intermetallic Ta<sub>5</sub>Fe(101) slab in P4/mmm, film thickness 12.1 Å
functional: mBEEF
remark: doubtful: it includes the strain energy of another functional's geometry
E<sub>surf</sub>: 2.7 J/m²

CdHK<sub>2</sub>Sb(100) slab in P2<sub>1</sub>/m, film thickness 21.2 Å
functional: DFT (PBEsol)
conduction band minimum below the vacuum level: 1.2 eV

scandium vanadium aluminum oxide (ScV<sub>2</sub>AlO<sub>6</sub>) in R3, neutral H interstitial defect, pure-element reservoirs, 40-atom supercell
functional: DFT (PBEsol)
formation energy E<sub>f</sub>: 1.2 eV

intermetallic Sc<sub>2</sub>Pt<sub>2</sub>Ga in Immm
functional: MACE-MPA-0 (machine-learned potential)
Hill-averaged shear modulus G<sub>H</sub>: 38.40 GPa
Young's modulus (Voigt–Reuss–Hill average): 104.5 GPa
ν<sub>VRH</sub>: 0.360
longitudinal acoustic velocity (polycrystalline average): 4.228 km/s
isotropic aggregate V<sub>S</sub>: 1.976 km/s
θ<sub>D</sub>^el: 250.2 K